{"formula": "O vacancy near the nitrided SiO2/4H-SiC interface (polar faces)", "case": "0.6 Å into the amorphous SiO2 from interface 2, the C face, (000-1), of 4H-SiC against nitrided SiO2, total charge 0, reaction: Si-C + H2 → Si-H + H-C", "xc": "HISS", "remark": "one path at one site in one model; the reactants have a lower arrangement; not checked against measurements", "formation energy of the initial state from the neutral site and gas-phase H2 [eV]": 0.46}
{"formula": "regular Al-O bonding site near the all-amorphous interface of Al2O3 on SiO2", "case": "0.1 Å into the amorphous Al2O3 from interface 2, total charge 0, reaction: Al-O + H2 → Al-H + H-O", "xc": "HSE", "remark": "one path at one site in one model; the bonds that change differ from those named; not checked against measurements", "formation energy of the initial state from the neutral site and gas-phase H2 [eV]": 0.59, "final-state energy on the reaction path, measured from the unreacted neutral site and isolated H2 [eV]": 1.28}